Calculated properties

Crystal	Symmetry	System	Functional	Result
(10-10)-oriented kagome SnCo surface	-	no spin	GGA-PBEsol	surface energy 1.5 J/m2
CdAg2SiTe3Se	P1	-	r²SCAN	magnetic moment 0.0 μB/atom